Calculations on the BCl<sub>2</sub>⁺ + CF<sub>3</sub> + 2e⁻ channel in electron ionization of gas-phase B(CF<sub>3</sub>)Cl<sub>2</sub> with ωB97M-V//ωB97X-D3(BJ) (remark: not checked against measurements) yield a minimum energy thermochemically required for the reaction at 0 K of 11.61 eV.

Calculations on a hydroxyl's H at interstitial H (charge -1; with two electrons trapped on metals) in amorphous InGaZnO4 (cooled at 3 K/ps) with DFT (r2SCAN) (remark: such values missed their lab check, which had only other elements; a learned potential made the glass; some sites may ionize in a larger cell; some sites aren't minima in HSE06; most sites include a lasting rearrangement of the glass; most sites are probably less stable than at charge +1) yield an unsigned quadrupolar coupling C_Q of the ²H nucleus, average of 28 sites of 0.236 MHz, an unsigned quadrupolar coupling C_Q of the ²H nucleus, lowest value among 28 sites of 0.136 MHz, a max abs(C_Q) for ²H over 28 sites of 0.312 MHz, a 1σ width of the distribution of ²H quadrupolar coupling (C_Q) magnitudes over 28 sites of 0.047 MHz, a mean magnitude of the ²H quadrupolar coupling constant C_Q over the 3 sites whose O is bonded to 1 Ga and 1 Zn of 0.228 MHz and a mean magnitude of the ²H quadrupolar coupling constant C_Q over the 3 sites whose O is bonded to 2 In and 1 Zn of 0.224 MHz.

Calculations on Pd at the Si position (PdSi) in alpha-quartz SiO<sub>2</sub> (space group P3<sub>2</sub>21, #154) (under the most favourable growth conditions for the dopant, Δμ_Pd = -0.08 eV and Δμ_Si = -6.86 eV relative to the elemental phases) with r²SCAN with HSE06 band edges (remark: not converged with the cell's size; an unsure finite-size correction; not checked against measurements) yield a formation energy in the -3 charge state with the Fermi level at the valence band maximum of 20.60 eV and a formation energy in the -4 charge state with the Fermi level at the valence band maximum of 28.08 eV.

Calculations on aqueous-phase silicon–nitrogen bond hydrolysis assisted by H<sub>3</sub>PO<sub>4</sub> in silicon nitride modeled as the Si(NH<sub>2</sub>)F<sub>2</sub>-N(SiH<sub>3</sub>)<sub>2</sub> cluster (with 3 extra explicit water molecules and 1 M etchant, via an associative route) with PBE0-D3(BJ)/SMD//B3LYP-D4 (remark: this method missed its lab check; probably overstates the barrier, as another protonated group would leave first; ωB97M-V's Si-N barriers are far below those from measured etch rates) yield a Gibbs free energy of activation ΔG‡ at 25 °C for the greatest climb from the reactants or any previously reached minimum (whether or not on the path) of 54.4 kJ/mol and a log10 of the Eyring rate constant per bond (s⁻¹) at 25 °C and 1 M etchant of 3.3.

Calculations on the oxygen vacancy near the interface between amorphous Al<sub>2</sub>O<sub>3</sub> and SnO(001) (2.7 Å into the SnO from interface 1, total charge +1, reaction: H in the O vacancy → the vacancy + H on a nearby anion) with HISS + transition-state theory with a kT/h prefactor (remark: one path at one site in one model; not checked against measurements) yield a log10 of the ZPE-corrected forward rate constant in s⁻¹ at 125 °C of -8.6, a log10 of the ZPE-corrected forward rate constant in s⁻¹ at 400 °C of 0.4, a base-10 logarithm of the reverse rate constant (s⁻¹) including zero-point energy at 125 °C of 6.7 and a base-10 logarithm of the reverse rate constant (s⁻¹) including zero-point energy at 400 °C of 9.5.

With PBE0-D3(BJ)//ωB97X-D3(BJ), we obtain for gaseous RuO2(OH)⁺ (singlet, cation of: hydroxodioxoruthenium) a ΔE(singlet → triplet) excluding zero-point energy of 0.05 eV.

Calculations on the H-N pair (H<sub>i</sub>–N<sub>O</sub>) in m-HfO<sub>2</sub> (O site with 3 Hf ligands, mean bond length 2.08 Å, net spin moment 1 μB when the charge is +1 and 0 μB when it is 0) with r²SCAN + one-dimensional multiphonon theory with HSE06 coupling (remark: one charge is never the lowest (negative U); the host also self-traps holes; from an extrapolated curve; other routes probably dominate; such values missed their lab check badly, and real capture can be far faster) yield a direct multiphonon hole capture cross-section at 300 K, charge state 0 of 5.6e-18 cm².

Calculations on the Ru(0001) surface reaction step RuF5(s) + Si(CH3)3(s) → RuF4(s) + SiF(CH3)3(s), with (s) denoting an adsorbed surface species with harmonic transition-state theory on optB88-vdW//rev-vdW-DF2 (remark: the same calculation in rev-vdW-DF2 missed its lab check on barriers; a lower minimum lies just before the saddle; further bonds break past the saddle) yield a 200 °C forward rate constant per site at unit coverages, log10(k/s⁻¹) of 8.5, a 300 °C forward rate constant per site at unit coverages, log10(k/s⁻¹) of 9.3 and a 400 °C forward rate constant per site at unit coverages, log10(k/s⁻¹) of 9.8.

With PBEsol on r²SCAN+rVV10 geometries, we obtain for a shorted capacitor of tetragonal (P4mm) KNbO3 (001) between Al(001) electrodes (17 cation planes thick, ending in KO, fcc Al strained to fit the film, abrupt single-domain model) (remark: the same calculation in r2SCAN+rVV10 missed its lab check; an electrode reconstructed; sensitive to the k-mesh; carriers spilled into the film in r2SCAN+rVV10, so barriers and fields reflect a pinned band edge, not the interface; includes any change in the interface's bonding) an electron barrier with polarization pointing away from the electrode minus that with it pointing toward the electrode of 0.23 eV.

With ωB97M-V//ωB97X-D3(BJ), we obtain for gaseous Ir(C5Me5)(CO)⁺ (cation of: carbonyl(pentamethylcyclopentadienyl)iridium) a lowest-energy spin multiplicity of 2.

With ωB97X-D3(BJ), we obtain for gaseous Mo(cod)(CO)2⁻ (doublet, anion of: dicarbonyl(1,5-cyclooctadiene)molybdenum) a smallest molybdenum–carbon internuclear separation (central atom to ligand) of 1.949 Å, a maximum Mo–C distance (central atom to ligand) of 2.264 Å, a C-Mo-C bond angle of 89 degrees, a smallest C-Mo-cod angle of 101 degrees and a largest C-Mo-cod angle of 137 degrees.

Calculations on HCl* → Cl* + H* on Si-terminated CoSi<sub>2</sub>(111) with harmonic transition-state theory on optB88-vdW//rev-vdW-DF2 (remark: the same calculation in rev-vdW-DF2 missed its lab check on barriers) yield a log10 of the rate constant of the forward reaction in s⁻¹ at 200 °C of 10.1, a log10 of the rate constant of the forward reaction in s⁻¹ at 300 °C of 10.5, a log10 of the rate constant of the forward reaction in s⁻¹ at 400 °C of 10.7, a base-10 logarithm of the per-site reverse rate constant in s⁻¹ at 300 °C and unit coverages of 3.2 and a reactive sticking coefficient at 300 °C (log10) of -1.5.

Calculations on an O atom (neighbours Zn at 1.92 Å (which has 4 O), In at 2.09 Å (6 O), In at 2.15 Å (5 O)) in amorphous In-Zn oxide (In:Zn = 1:3) (defect-free, quenched sample 1, 1 eV broadening, energy scale calibrated to ZnO's measured peak) with r²SCAN with half a core hole (remark: such values missed their lab check; a learned potential made the glass) yield an onset energy of the oxygen K-edge NEXAFS spectrum at the 0.25 Mb level of 531.31 eV, a centroid energy of the O K-edge absorption spectrum between 528 and 548 eV of 538.47 eV, an energy of the 1st of 3 peaks in the oxygen K-edge X-ray absorption spectrum of 533.1 eV, an O K-edge photoabsorption peak location (no. 2 of 3) of 536.3 eV and an energy position of peak 3 of 3 in the O K-edge absorption spectrum of 538.8 eV.

Calculations on TiCl<sub>4</sub> on GaAs(100)-(2×2) whose top layer is As dimers, each capped by one H (0.78 intact molecules per nm²) with rev-vdW-DF2//r²SCAN+rVV10 (remark: not checked against measurements) yield an adsorption energy (negative if bound) of -0.57 eV.

With DFT (PBEsol), we obtain for B on As's site in zinc-blende AlAs (space group F-43m) (charge -2) a B–Al distance to the 4 nearest Al neighbors of 2.08 Å and a B–Al bond-stretching stiffness for each of the 4 Al atoms closest to B of 8.0 eV/Å².

Calculations on lone Ru atom on a substrate-free pristine 1H-WS<sub>2</sub> single layer with RPBE on r²SCAN+rVV10 geometries (remark: not checked against measurements; assumes that the spin changes freely) yield a through-plane migration barrier across the sheet from the landing site of 4.42 eV.

With PBEsol on r²SCAN+rVV10 geometries, we obtain for (0001)-oriented wurtzite Al<sub>0.67</sub>Sc<sub>0.33</sub>N between shorted (111)-oriented aluminum electrodes (8 cation planes thick, ordered alloy with zigzag chains of the rarer cation, fcc Al strained to fit the film, abrupt single-domain model, with 1/3 F added for each outermost cation at its top interface, at the top electrode) (remark: the same calculation in r2SCAN+rVV10 missed its lab check; an electrode reconstructed; includes any change in the interface's bonding) an electron barrier with polarization pointing away from the electrode minus that with it pointing toward the electrode of 0.91 eV.

With r²SCAN+rVV10, we obtain for GaN in the flat-layer P6_3/mmc-type hexagonal structure (planarity imposed), with Li on 4.17% and Zr on 8.33% of cation sites (cell and ions relaxed to zero stress, single Ga<sub>42</sub>Zr<sub>4</sub>Li<sub>2</sub>N<sub>48</sub> SQS cell) an effective CN of N of 3.7 and a mean bond length at N sites of 1.965 Å.

Calculations on the etch step SOCl2(g) → Cl (on 1 Ti) + SOCl (on 1 O and 1 Ti) (SOCl2 breaking its S-Cl bond) on bare (110) surface of rutile TiO<sub>2</sub> (surface unit cell of 1.15 nm²) with rev-vdW-DF2//r²SCAN+rVV10 (remark: not checked against measurements; sensitive to the slab's thickness) yield an adsorption energy E<sub>ads</sub> prior to reaction, with negative values for exothermic adsorption of -0.84 eV and a ΔE from the separated reactants to the product of -1.73 eV.

With DFT (r2SCAN), we obtain for substitutional Ti on the Ni site at the Σ3 (111)[1-10] symmetric tilt grain boundary of CsCl-type NiAl (ground-state solute position, one solute per 0.57 nm² of boundary) a shortest Ti-Al distance from the solute of 2.60 Å, a shortest Ti-Ni distance from the solute of 2.64 Å, a Bader charge of solute Ti of 1.09 e, a magnetic moment of the Ti solute (Hirshfeld) of 0.00 μB and a Voronoi volume V<sub>V</sub> of solute Ti of 12.9 Å³.

With rev-vdW-DF2, we obtain for Si diffusion toward the bulk at the Al-terminated Al<sub>3</sub>Ta(110) surface (1.4 Si atoms/nm², from its most stable site on the surface to that 2.15 to 5 Å deep) (remark: not checked against measurements; metastable, as a structure with a displaced host atom lies lower; a lower minimum on the outer side makes the barrier from there higher; the saddle leads to a state with a displaced host atom) an overall ΔE‡ (no ZPE correction) of 2.97 eV, a ΔZPE‡ of 0.01 eV and a preexponential factor A at 300 °C of 8.5e+11 s⁻¹.

Calculations on Au2Be (space group I4/mmm) with LAK (remark: not checked against measurements) yield a Sharvin conductance per unit area through the (001) plane of 0.834 ×10¹⁵ S/m², a Sharvin conductance per unit area through the (100) plane of 0.869 ×10¹⁵ S/m², a Sharvin conductance per unit area through the (110) plane of 0.835 ×10¹⁵ S/m², a Sharvin conductance per unit area through the (101) plane of 0.859 ×10¹⁵ S/m², a Sharvin conductance per unit area through the (111) plane of 0.852 ×10¹⁵ S/m² and a mean ballistic G/A, averaged over all planes of 0.858 ×10¹⁵ S/m².

With DFT (r2SCAN), we obtain for a Zn atom (bonded to 4 O; to 5 O without the defect; 2.54 Å from the defect) at an O vacancy (charge +2; the missing O was bonded to 4 Zn; nearest metals Zn at 2.0 Å, Zn at 2.4 Å, Zn at 2.4 Å, Zn at 2.5 Å and Zn at 3.2 Å) in amorphous oxide of In and Zn in the atomic ratio 1:5 (remark: such values missed their lab check; a learned potential made the glass; includes a lasting rearrangement of the glass) a ⁶⁷Zn quadrupolar coupling constant C_Q of -12.2 MHz and a η (EFG) of 0.62.

Calculations on anatase TiO<sub>2</sub> co-doped with 1 Pb substituting for Ti and 2 interstitial H per 8 formula units (space group P2, fully optimized lattice, most stable atomic arrangement found, axes referred to ideal anatase with a ≤ b) with DFT (LDA) (remark: the same calculation in r2SCAN+rVV10 missed its lab check) yield a soft TO mode frequency for E ∥ a of 282 1/cm, a b-axis soft-mode frequency of 282 1/cm, a frequency of the soft mode polarized along c of 261 1/cm, a proportion of the ionic dielectric response along a arising from the soft phonon of 0.10, a relative contribution of the soft mode to the lattice dielectric constant along b of 0.10 and a relative contribution of the soft mode to the lattice dielectric constant along c of 0.17.

Calculations on the CH<sub>3</sub>CH<sub>2</sub>CH<sub>2</sub>CH<sub>2</sub>* → CH<sub>3</sub>CH<sub>2</sub>CH<sub>2</sub>CH* + H* step on ruthenium/silicon-terminated CsCl-type RuSi(110) with optB88-vdW//rev-vdW-DF2 (remark: the same calculation in rev-vdW-DF2 missed its lab check) yield a transition-state energy relative to the adsorbed reactant of 0.87 eV.

Calculations on cubic Rh (space group Fm-3m, #225) ([100] tensile test under a steady hydrostatic tensile preload of 2 GPa, otherwise free to deform, stress and strain zeroed after preloading) with DFT (r2SCAN) (remark: run without spin, though a magnetic state lies lower at the highest stress; past the first instability in r2SCAN) yield a lateral strain ε<sub>lat</sub> normal to the plane containing the load axis and [010] at 12.5% longitudinal tensile strain of -3.0 %, a lateral strain ε<sub>lat</sub> normal to the plane containing the load axis and [010] at 15% longitudinal tensile strain of -3.5 %, a lateral strain ε<sub>lat</sub> normal to the plane containing the load axis and [010] at 17.5% longitudinal tensile strain of -4.1 %, a lateral strain ε<sub>lat</sub> normal to the plane containing the load axis and [010] at 20% longitudinal tensile strain of -4.7 %, a lateral strain ε<sub>lat</sub> normal to the plane containing the load axis and [010] at 22.5% longitudinal tensile strain of -5.1 % and a lateral strain ε<sub>lat</sub> normal to the plane containing the load axis and [010] at 25% longitudinal tensile strain of -5.5 %.

With RPBE on rescaled rev-vdW-DF2 geometries, we obtain for Cu_Rh in RhAl(110) (Al/Rh-terminated, site depth 2.3 Å) (remark: the same calculation in rev-vdW-DF2 missed its lab check on pure metals) a Cu-for-Rh substitution energy vs. solid copper and rhodium of 1.58 eV and an E<sub>seg</sub> (vs. equivalent site 4.3 Å deep, negative when this site is preferred) of -0.38 eV.

With DFT (PBEsol), we obtain for magnesium-doped Hf<sub>0.5</sub>Zr<sub>0.5</sub>O<sub>2</sub> in the polar Pca2_1 phase, Mg on 9.38% of cation sites with compensating V_O on 4.69% of O sites (cell and ions relaxed to zero stress, single Zr<sub>15</sub>Hf<sub>14</sub>Mg<sub>3</sub>O<sub>61</sub> SQS cell) (remark: not checked against measurements) a Hill-averaged bulk modulus of 187 GPa and a polycrystalline shear modulus in the Hill approximation of 79 GPa.

Calculations on the reaction HfCl<sub>4</sub>(C<sub>2</sub>H<sub>4</sub>)(g) + e⁻ → HfCl<sub>3</sub>(C<sub>2</sub>H<sub>4</sub>)⁺(g) + Cl(g) + 2e⁻ with ωB97M-V//ωB97X-D3(BJ) (remark: not checked against measurements) yield a minimum energy thermochemically required for the reaction at 0 K of 11.26 eV.

With LAK, we obtain for Ta5Ni4P4 (space group I4/m) (r2SCAN structure) a mean Fermi velocity v<sub>F</sub> of 3.25 ×10⁵ m/s.

Calculations on gaseous AlMe3(OH2) with PBE0-D3(BJ) yield a dipole moment of the molecule, μ of 3.90 D, a highest occupied molecular orbital (HOMO) energy of -6.91 eV, a calculated HOMO–LUMO gap of 5.93 eV, a vibrational zero-point energy of 344.1 kJ/mol, a S°(298 K) of 412 J/(mol K) and a calculated harmonic wavenumber of the strongest IR absorption band of 435 1/cm.

Calculations on Ti on Mo's site beside a vacancy of S in free-standing monolayer 2H-MoS2 with rev-vdW-DF2 (remark: such values missed their lab check) yield a (0/+) CTL above the VBM of -0.19 eV, a (0/+) CTL below the CBM of 1.92 eV, a defect level ε(+1/0) with respect to the vacuum level of -6.35 eV, a (−/0) CTL above the VBM of 0.81 eV, a (−/0) CTL below the CBM of 0.92 eV and a defect level ε(0/-1) with respect to the vacuum level of -5.35 eV.